DFT results

At the rVV10 level, ScAs3S6 (space group R3m) shows a hole eff. mass (directional harmonic avg.) of 0.835 m₀.
At the DFT (LDA) level, monoclinic In<sub>2</sub>ScYN<sub>4</sub> (space group P2/m) (remark: doubtful) shows a hole eff. mass (directional harmonic avg.) of 0.593 m₀.